DFT results

1. Sc4AsP2Bi in P2/m: PET-MAD-S 1.6 (machine-learned potential) polycrystalline shear modulus in the Voigt-Reuss-Hill approximation 55.52 GPa, VRH Young's modulus 136.2 GPa, highest Γ-point phonon frequency of the simulation cell 317.9 1/cm, Poisson's ratio ν_H in the Hill approximation 0.227, longitudinal wave speed c_L in a polycrystal 5.506 km s⁻¹, v_t (polycrystal) 3.274 km s⁻¹
2. BaSnSeO₆ in P312: SevenNet-0+D3(BJ) (machine-learned potential) polycrystalline shear modulus in the Voigt-Reuss-Hill approximation 37.51 GPa, VRH Young's modulus 98.88 GPa, single-crystal elastic constant C11 183.2 GPa, single-crystal elastic constant C12 94.69 GPa, single-crystal elastic constant C13 51.46 GPa, single-crystal elastic constant C33 105.5 GPa
3. Ba-Rh-Zn compound BaRhZn₂ in R3̄m: MACE-MPA-0 (machine-learned potential) polycrystalline shear modulus in the Voigt-Reuss-Hill approximation 17.40 GPa, VRH Young's modulus 46.55 GPa, single-crystal elastic constant C11 110.8 GPa, single-crystal elastic constant C12 44.63 GPa, single-crystal elastic constant C13 18.35 GPa, single-crystal elastic constant C33 68.07 GPa
4. Li₂SiSe₃ in Imm2: SevenNet-0 (machine-learned potential) polycrystalline shear modulus in the Voigt-Reuss-Hill approximation 9.89 GPa, VRH Young's modulus 26.45 GPa, Poisson's ratio ν_H in the Hill approximation 0.337, longitudinal wave speed c_L in a polycrystal 3.499 km s⁻¹, v_t (polycrystal) 1.735 km s⁻¹, θ_D^el 202.4 K
5. Ta-Pt compound TaPt₈ in I4/mmm: SevenNet-0 (machine-learned potential) polycrystalline shear modulus in the Voigt-Reuss-Hill approximation 39.79 GPa, VRH Young's modulus 113.0 GPa, single-crystal elastic constant C11 291.0 GPa, single-crystal elastic constant C12 206.7 GPa, single-crystal elastic constant C13 213.6 GPa, single-crystal elastic constant C33 265.6 GPa
6. Mg6LaHf in P4/mmm: PET-OMat-S (machine-learned potential) polycrystalline shear modulus in the Voigt-Reuss-Hill approximation 25.96 GPa, VRH Young's modulus 64.15 GPa, single-crystal elastic constant C11 89.96 GPa, single-crystal elastic constant C12 4.37 GPa, single-crystal elastic constant C13 30.12 GPa, single-crystal elastic constant C33 55.70 GPa
7. rhodium scandium bromide (RhScBr₆) in C2: rVV10 polycrystalline shear modulus in the Voigt-Reuss-Hill approximation 9.92 GPa, VRH Young's modulus 25.49 GPa, Poisson's ratio ν_H in the Hill approximation 0.284
8. Al₄As₃Sb in Pmm2: PET-OMAD-S (machine-learned potential) polycrystalline shear modulus in the Voigt-Reuss-Hill approximation 33.90 GPa, VRH Young's modulus 86.03 GPa, Poisson's ratio ν_H in the Hill approximation 0.269, Vickers hardness (empirical model) 5.119 GPa, longitudinal wave speed c_L in a polycrystal 5.259 km s⁻¹, v_t (polycrystal) 2.957 km s⁻¹
9. lithium strontium silver arsenide (LiSr₂AgAs₂) in P6̄m2: MACE-MPA-0 (machine-learned potential) polycrystalline shear modulus in the Voigt-Reuss-Hill approximation 30.11 GPa, VRH Young's modulus 74.31 GPa, single-crystal elastic constant C11 105.1 GPa, single-crystal elastic constant C12 33.32 GPa, single-crystal elastic constant C13 26.35 GPa, single-crystal elastic constant C33 57.36 GPa
10. Au4TeSe in P4mm: rVV10 polycrystalline shear modulus in the Voigt-Reuss-Hill approximation 11.71 GPa, VRH Young's modulus 31.17 GPa, single-crystal elastic constant C11 67.35 GPa, single-crystal elastic constant C12 27.83 GPa, single-crystal elastic constant C13 18.93 GPa, single-crystal elastic constant C33 32.46 GPa
11. Zr₂TiPt₃GeSi₂ in Imm2: PET-OMat-S (machine-learned potential) polycrystalline shear modulus in the Voigt-Reuss-Hill approximation 67.58 GPa, VRH Young's modulus 176.7 GPa, highest Γ-point phonon frequency of the simulation cell 326.9 1/cm, mixing enthalpy with respect to Imm2 Ti₃Pt₃GeSi₂ and Imm2 Zr₃Pt₃GeSi₂ 7.749 meV per atom, Poisson's ratio ν_H in the Hill approximation 0.308, longitudinal wave speed c_L in a polycrystal 5.110 km s⁻¹
12. BeO in Pm-3n: r2SCAN polycrystalline shear modulus in the Voigt-Reuss-Hill approximation 96.42 GPa, VRH Young's modulus 244.7 GPa, single-crystal elastic constant C11 402.2 GPa, single-crystal elastic constant C12 63.74 GPa, single-crystal elastic constant C44 64.94 GPa; vs lab value: BeO (P63mc): shear modulus 145 GPa (ceramic, sample density 2.84 g/cm3, not fully dense), Young's modulus 300 GPa (ceramic, sintered)
13. In₃Al₅P₆Sb₂ in R3m: PET-MAD-S 1.6 (machine-learned potential) polycrystalline shear modulus in the Voigt-Reuss-Hill approximation 33.76 GPa, VRH Young's modulus 86.64 GPa, single-crystal elastic constant C11 113.8 GPa, single-crystal elastic constant C12 43.60 GPa, single-crystal elastic constant C13 37.44 GPa, single-crystal elastic constant C33 135.2 GPa
14. niobium aluminum gallium germanide (Nb₈AlGaGe₂) in P422: PET-MAD-S 1.6 (machine-learned potential) polycrystalline shear modulus in the Voigt-Reuss-Hill approximation 100.7 GPa, VRH Young's modulus 249.9 GPa, single-crystal elastic constant C11 270.3 GPa, single-crystal elastic constant C12 102.0 GPa, single-crystal elastic constant C13 104.5 GPa, single-crystal elastic constant C33 284.9 GPa
15. Ba2LaZrO6 in C2/m: MACE-MPA-0 (machine-learned potential) polycrystalline shear modulus in the Voigt-Reuss-Hill approximation 30.97 GPa, VRH Young's modulus 83.51 GPa, Poisson's ratio ν_H in the Hill approximation 0.348, longitudinal wave speed c_L in a polycrystal 4.806 km s⁻¹, v_t (polycrystal) 2.320 km s⁻¹, θ_D^el 300.0 K
16. silver tungsten molybdenum oxide (Ag₂W₃Mo₃O₁₆) in C2: SevenNet-l3i5 (machine-learned potential) polycrystalline shear modulus in the Voigt-Reuss-Hill approximation 42.68 GPa, VRH Young's modulus 116.0 GPa, Poisson's ratio ν_H in the Hill approximation 0.358, longitudinal wave speed c_L in a polycrystal 5.195 km s⁻¹, v_t (polycrystal) 2.441 km s⁻¹, θ_D^el 350.9 K